Simulation summary

AlCu$_{4}$Li (C2/m, #12) / PET-OMAD-S (machine-learned potential) / E$_{form}$ -0.12 eV per atom
Ag$_{3}$Ti (Fm-3m, #225) / v2-sregTM / D(E) averaged from about 0.2 eV below to about 0.2 eV above E$_{F}$ 0.951 states/eV per atom / avg. Fermi velocity v$_{F}$ 2.993 10⁵ m/s
CdS$_{2}$Se$_{4}$Zn$_{5}$ (P1, #1) / r2SCAN / calculated energy gap 1.88 eV
stillwellite-type BCaO$_{5}$P / HSE06 / calculated energy gap 7.40 eV
AgGeRh$_{2}$ (Pm-3m, #221) / r2SCAN / D$_{calc}$ 10.97 g/cm3 / mean nearest-neighbor separation 2.576 angstrom / length of lattice vector a 6.162 angstrom
AgAuZr$_{6}$ (Pm-3, #200) / PET-MAD-S 1.6 (machine-learned potential) / isotropic shear modulus μ (Hill approximation) 38.33 GPa / isotropic Young's modulus in the Voigt–Reuss–Hill (VRH) scheme 102.1 GPa / elastic constant C$_{11}$ 171.6 GPa / elastic constant C$_{12}$ 65.70 GPa / elastic constant C$_{44}$ 30.82 GPa / Hill-averaged Poisson ratio 0.332
Al$_{2}$Mo$_{2}$Ti (P4/mbm, #127), under biaxial strain of -2.4% in the (110) plane / PET-OMat-S (machine-learned potential) / volume 15.2 Å^3/atom
Fe$_{3}$MnPt (I4mm, #107) / r2SCAN / D(E) averaged from about 0.2 eV below to about 0.2 eV above E$_{F}$ 0.482 states/eV per atom / spin polarization near the Fermi level -44.77 % / largest atomic spin magnetic moment 3.713 μB
CrTiV$_{2}$ (Fm-3m, #225) / HISS / volume 13.1 Å^3/atom
Al$_{3}$As$_{4}$In$_{3}$P$_{2}$ (P3m1, #156), under biaxial strain of -1.5% in the (0001) plane / SevenNet-l3i5 (machine-learned potential) / E$_{strained}$ − E$_{unstrained}$ 4.319 meV/atom / mean in-plane stress (negative in compression) -1.832 GPa
RuV$_{10}$ (C2/m, #12), under biaxial strain of +2% in the (001) plane / HSE06 / D(E) averaged from about 0.4 eV below to about 0.4 eV above E$_{F}$ 0.879 states/eV per atom / E$_{strained}$ − E$_{unstrained}$ 5.176 meV/atom / mean in-plane stress (negative in compression) 3.053 GPa
AlNbPd$_{2}$ (P6$_{3}$/mmc, #194), lattice parameters set to HfPd$_{2}$Al values / AM05 / D(E) averaged from about 0.2 eV below to about 0.2 eV above E$_{F}$ 0.789 states/eV per atom